Calculated properties

Al₀.₅B₀.₅O₀.₆N₀.₆ gate dielectric on GaN
functional: r²SCAN with hybrid band edges
remark: a learned potential made the glass; this method failed a lab check: barrier for electrons
ΔEc (Al₀.₅B₀.₅O₀.₆N₀.₆ minus GaN): 2.90 eV

BaHfN₂(001) covered by TiN(100), fit 2
functional: r²SCAN+rVV10 with HSE06 band edges
remark: this method failed a lab check: a barrier's change between two metals on one substrate
electron Schottky barrier: 1.61 eV
hole Schottky barrier: 0.537 eV

P-6m2 MoP(10-10) on P42/mnm FeF2(001)
functional: r²SCAN+rVV10 with HSE06 band edges
remark: this method failed a lab check: a barrier's change between two metals on one substrate
electron Schottky barrier: 2.12 eV
hole Schottky barrier: 1.59 eV

CaMg₂As₂(101̄1) covered by Ti₂AlN(0001), fit 2
functional: r²SCAN+rVV10 with HSE06 band edges
remark: this method failed a lab check: a barrier's change between two metals on one substrate
electron Schottky barrier: 0.248 eV
hole Schottky barrier: 1.59 eV